At the r2SCAN level, MgCoNi(110) (space group Imma) shows a surface energy of 1.86 J m⁻².
According to r2SCAN, Hf3WN6(332) (space group Ia-3) has a surface energy of 1.44 J m⁻².
According to r2SCAN+rVV10, the (100) surface of La2SbTe2 (space group Ibam) has a surface energy of 0.58 J m⁻².
According to r2SCAN, the (112) surface of MnCoB2 (space group Pmc21) has a surface energy of 2.18 J m⁻².